Calculated properties

[HSE] Sc₆MnGa₅ in Immm (remark: doubtful: it includes the strain energy of another functional's geometry): formation energy = -0.47 eV per atom
[HSE06+D3] TiCl2 in Fmm2, sheet, 3 layers: calculated smallest direct gap = 1.630 eV